Simulation summary

| Compound | Space group | Method | DD-r2SCANH minimum direct gap minus fundamental gap [eV] |
|---|---|---|---|
| Ga4SrO7 | C2/c | DD-r2SCANH with spin-orbit coupling | 0.00 |
| magnesium oxide | Fm-3m | DD-r2SCANH | 0.00 |
| half-Heusler RhThSb | - | DD-r2SCANH with spin-orbit coupling | 0.39 |
| Li3BN2 | P42/mnm | DD-r2SCANH | 0.58 |
| ThCu2K2S4 | C2/m | DD-r2SCANH with spin-orbit coupling | 0.00 |
| AgGaTe2 | I-42d | DD-r2SCANH with spin-orbit coupling | 0.00 |
| Ag2GeSeS2 | Cmc21 | DD-r2SCANH with spin-orbit coupling | 0.02 |
| alpha-strontium aluminate | - | DD-r2SCANH with spin-orbit coupling | 0.09 |
| Ga2GeO5 | Cmcm | DD-r2SCANH with spin-orbit coupling | 0.22 |
| ZnCdSe2 | P-4m2 | DD-r2SCANH with spin-orbit coupling | 0.00 |
| Zn2HgS3 | Cc | DD-r2SCANH with spin-orbit coupling | 0.00 |
| SrLi2Se2 | P-3m1 | DD-r2SCANH with spin-orbit coupling | 0.33 |